Calculations on the band of the bend of OH bonded to Hf (2 modes per cell) at the reacting site after the step Hf-O-H* + SiH3(NiPr2) → Hf-O-SiH3* + HNiPr2 (earlier: HfCl4 binds at O-H and loses Cl as HCl, then H2O replaces the grafted group's Cl with OH, releasing HCl (three times)) on alpha-cristobalite SiO<sub>2</sub> (101) surface carrying 4.9 × 10¹⁴ single silanols/cm² (1.6 nm² cell) with r2SCAN+rVV10 (remark: such values missed their lab check in r2SCAN+rVV10; the product may have lower forms; less sure, as it couples to atoms that were held) yield a harmonic wavenumber of the band's lowest mode of 626 cm-1 and a harmonic wavenumber of the band's highest mode of 642 cm-1.
With PBEsol on rescaled r2SCAN geometries (VASP), we obtain for interstitial Cu at the coherent twin boundary on (111) in GaAs (F-43m) (a rotation twin, charge +1) (remark: not checked against measurements; uncertain by about 0.005 eV from the potential step across the fault) a segregation energy (on the lowest site in the fault, negative if bound, from the side of the polar fault on which the guest's energy is lower) of 0.001 eV.
With HSE06, we obtain for adsorbed Li atom (Li_ad) on free-standing monolayer 1T-SnS<sub>2</sub> (remark: such sites, shapes and spins missed their lab check) a net spin moment (charge +1) of 0.0 μB, a distance from the Li atom to its nearest neighbour, S (charge +1) of 2.47 Å, a height of the Li atom above the sheet's outer atomic plane (charge +1) of 1.37 Å, a Bader charge of the Li atom (charge +1) of 0.91 e, a net spin moment (charge -1) of 0.0 μB and a distance from the Li atom to its nearest neighbour, S (charge -1) of 2.41 Å.
With PBEsol on rescaled r2SCAN geometries, we obtain for a freestanding 0.21 nm (110) film of RuSi (Pm-3m) (1 atomic layer, 300 K, current along [1-10]) (remark: not checked against measurements) a ballistic conductance per width (Fermi level shifted by -0.2 eV) of 4.01 G₀/nm, a ballistic conductance per width (Fermi level shifted by -0.1 eV) of 3.81 G₀/nm, a ballistic conductance per width (Fermi level shifted by +0.1 eV) of 3.82 G₀/nm and a ballistic conductance per width (Fermi level shifted by +0.2 eV) of 3.69 G₀/nm.